* Ba3Sn2O7 (I4/mmm), Bi substituting for Sn, 1 in 4: MACE-MPA-0 (machine-learned potential) substitutional energy 2.13 eV
* 4Hc-TaSe2 (P63mc), Hf substituting for Ta (site 1 of 2), 1 in 16: r2SCAN+rVV10 (remark: doubtful: it includes the strain energy of another functional's geometry) substitutional energy -1.15 eV
* Ga₂Ni₄YLa (#187), zinc incorporated on the nickel sublattice (Zn_Ni) (next to 3 Ga, 1 La, 3 Ni and 3 Y), 1 in 16: r²SCAN substitutional energy 0.16 eV
* LiNbO3-type lithium metatantalate, gallium incorporated on the lithium sublattice (Ga_Li), 1 in 8: PBEsol substitutional energy 4.33 eV